trigonal SrSnTeO6 (P312, trigonal), (11-20) surface plane, 5.3 Å film | SCAN+rVV10 (remark: doubtful: it includes the strain energy of another functional's geometry) | E_surf: 1.31 J m-2
MgLa2Zn (Fm-3m), (110) surface, 5.4 Å film | r²SCAN+D3(BJ)-ATM | E_surf: 0.94 J m-2
orthorhombic PtCu5Zn6 (Immm, orthorhombic), (001) surface plane, 5.7 Å film | SG4 (remark: doubtful: it includes the strain energy of another functional's geometry) | E_surf: 1.57 J m-2
rhombohedral VMo6 (R-3m, rhombohedral), (10-11) surface plane, 7.5 Å film | PBEsol | E_surf: 3.52 J m-2
monoclinic Ti4Ta4W3 (C2/m, monoclinic), (110) surface plane, 8.9 Å film | GAM (remark: doubtful: it includes the strain energy of another functional's geometry) | E_surf: 3.22 J m-2
tetragonal CrPd4 (I4/m, tetragonal), (001) surface plane, 5.8 Å film | PBEsol (remark: not the ground state) | E_surf: 1.94 J m-2
orthorhombic Al3PAs2 (Cmc21, orthorhombic), (100) surface plane, 11.9 Å film | LDA (remark: doubtful: it includes the strain energy of another functional's geometry) | E_surf: 0.91 J m-2
TaNb2Al9 (C2/m), (100) surface, 12.8 Å film | PET-OMat-S (machine-learned potential) | E_surf: 2.04 J m-2
YSc4N5 (C2/m), (100) surface, 4.6 Å film | r2SCAN | E_surf: 3.42 J m-2
tetragonal BaMg2AuAg (I4mm, tetragonal), (100) surface plane, 4.5 Å film | mBEEF (remark: doubtful: it includes the strain energy of another functional's geometry) | E_surf: 0.66 J m-2
BeZnS2 (Cm), (11-20) surface, 3.6 Å film | LDA (remark: doubtful: it includes the strain energy of another functional's geometry) | E_surf: 0.52 J m-2
Sc4RhGa3 (P4/mmm), (110) surface, 7.0 Å film | r2SCAN | E_surf: 1.37 J m-2
tetragonal MgIn2Se4 (magnesium indium selenide) (I-42m, tetragonal), (101) surface plane, 20.7 Å film | MACE-MPA-0 (machine-learned potential) | E_surf: 0.37 J m-2
tetragonal Ti2NiAu (P4mm, tetragonal), (110) surface plane, 11.1 Å film | r2SCAN | E_surf: 1.67 J m-2
rhombohedral TlO3Cl (R3m, rhombohedral), (11-20) surface plane, 11.9 Å film | PBEsol | E_surf: 0.12 J m-2
tetragonal NbW2Si6 (I4/mmm, tetragonal), (110) surface plane, 9.1 Å film | PBEsol | E_surf: 2.45 J m-2
tetragonal Pt2NiAg (P4/mmm, tetragonal), (110) surface plane, 7.7 Å film | PBEsol | E_surf: 2.01 J m-2
Nb5W4 (I4/mmm), (100) surface, 9.7 Å film | r²SCAN+SOC (remark: doubtful: it includes the strain energy of another functional's geometry) | E_surf: 3.80 J m-2
tetragonal CdSn4Se5 (I4/m, tetragonal), (100) surface plane, 9.3 Å film | HSE06 | E_surf: 0.21 J m-2
hexagonal TaNbN2 (P-6m2, hexagonal), (11-20) surface plane, 7.3 Å film | vdW-DF-cx (remark: doubtful: it includes the strain energy of another functional's geometry) | E_surf: 3.62 J m-2
TbNiAl2 (Cmcm), (001) surface, 6.8 Å film | PET-OMat-S (machine-learned potential) | E_surf: 1.58 J m-2
Ag3Al4 (R-3m), (11-20) surface, 5.9 Å film | PET-MAD-S 1.6 (machine-learned potential) (remark: doubtful: the cells may differ in a second way, such as a distortion that only some of them made, so their differences needn't come from the stated change) | E_surf: 0.98 J m-2
Ba2PtAl2 (R-3m), (11-20) surface, 6.4 Å film | PBEsol | E_surf: 0.72 J m-2
orthorhombic YCoAl2 (Cmcm, orthorhombic), (001) surface plane, 3.5 Å film | SOGGA (remark: doubtful: it includes the strain energy of another functional's geometry) | E_surf: 1.93 J m-2
hexagonal TiAuAl (P63/mmc, hexagonal), (11-20) surface plane, 4.4 Å film | r2SCAN | E_surf: 1.59 J m-2
hexagonal Zr2MoB6 (P6/mmm, hexagonal), (10-10) surface plane, 4.6 Å film | r2SCAN | E_surf: 2.79 J m-2
ScRhPtIn (I-4m2), (100) surface, 8.5 Å film | MACE-MPA-0 (machine-learned potential) | E_surf: 1.30 J m-2
CsCl-type TmCd, (110) surface plane, 5.2 Å film | PET-OMat-S (machine-learned potential) | E_surf: 0.94 J m-2
tetragonal ScPtIn2 (I4/mmm, tetragonal), (100) surface plane, 9.0 Å film | LDA (remark: doubtful: it includes the strain energy of another functional's geometry) | E_surf: 1.20 J m-2
monoclinic Ti5MoC6 (C2/m, monoclinic), (010) surface plane, 13.7 Å film | PBEsol | E_surf: 3.71 J m-2
Heusler ScNi2Ga, (110) surface plane, 10.5 Å film | PBEsol | E_surf: 1.57 J m-2
orthorhombic NpSi (Cmcm, orthorhombic), (001) surface plane, 17.0 Å film | r2SCAN | E_surf: 1.44 J m-2